Calculated properties

DFT-PBEsol predicts that the neutral Mo_Rh defect in intermetallic WMoRuRh in Pmmm, orthorhombic (simulation box of 32 atoms) has a density of states within about 0.4 eV of the Fermi energy of 0.822 states/eV per atom.